First-principles data

| compound | symmetry | functional | result |
|---|---|---|---|
| tungsten oxydichloride (WOCl2) | C2/m | r2SCAN+rVV10 | sliding barrier ΔE_slide 5.24 meV/Å^2; barrier height for layer gliding (at the higher-barrier gap where there are two) 5.24 meV/Å^2 |
| tetragonal bismuth oxide bromide | P4/nmm | r2SCAN+rVV10 | sliding barrier ΔE_slide 8.22 meV/Å^2; barrier height for layer gliding (at the higher-barrier gap where there are two) 8.22 meV/Å^2 |
| germanium diphosphide (GeP2) | P-421m | r2SCAN+rVV10 | sliding barrier ΔE_slide 15.37 meV/Å^2 |